Crystal & Space group & System & Theory & Remark & Result \\
\hline
FeNi$_{2}$Pt$_{3}$ & Cmmm, orthorhombic & - & DFT (r2SCAN) & - & DOS within ~0.2 eV of E$_{F}$ 0.625 states/eV per atom; spin polarization near the Fermi level -51.08 %; arithmetic mean of the Voigt and Reuss shear moduli 103.0 GPa; aggregate Young's modulus Y (VRH) 269.0 GPa; max. atomic spin moment m$_{s}$ 3.469 μB; Poisson's ratio (Voigt–Reuss–Hill average) 0.306 \\
PS$_{2}$ & P$\bar{3}$m1, trigonal & - & rev-vdW-DF2 & - & DOS within ~0.2 eV of E$_{F}$ 0.366 states/eV per atom; average electron speed at the Fermi level 5.839 10⁵ m/s; arithmetic mean of the Voigt and Reuss shear moduli 23.34 GPa; aggregate Young's modulus Y (VRH) 59.96 GPa; C$_{11}$ 157.3 GPa; C$_{12}$ 63.67 GPa \\
IrNiRaSe$_{6}$ & P312, trigonal & constrained to the RaIrPtSe$_{6}$ lattice & hybrid DFT (HSE06) & - & calculated E$_{gap}$ 0.00 eV \\
RuTa & P4/nmm, tetragonal & - & DFT (r2SCAN) & - & DOS within ~0.2 eV of E$_{F}$ 0.766 states/eV per atom; average electron speed at the Fermi level 3.645 10⁵ m/s \\
As$_{2}$LaNi & P4/nmm, tetragonal & - & MACE-MPA-0 (machine-learned potential) & - & mean atomic volume 20.5 Å3/atom \\
B$_{2}$CoCr$_{2}$ & Immm, orthorhombic & - & PET-OMat-S (machine-learned potential) & without LO-TO splitting & maximum zone-center phonon frequency (no LO-TO splitting) 817 cm-1 \\
Bi$_{4}$La$_{5}$Sb & I4/m, tetragonal & - & DFT (r2SCAN) & - & mean atomic volume 36.5 Å3/atom \\
Mg2SnO4 & Cmc21 & - & DFT (r2SCAN) & - & calculated E$_{gap}$ 3.34 eV \\